formula & space group & method & remark & energy difference ΔE with respect to the P3221 phase [meV/atom] \\
\hline
O$_2$Si & P6$_2$22 & PET-OMat-S (machine-learned potential) & - & 6.05 \\
GeO$_2$ & Fm-3m & SevenNet-l3i5 (machine-learned potential) & - & 613.2 \\
Se & C2/m & DFT (LDA) & doubtful: it includes the strain energy of another functional's geometry & 73.79 \\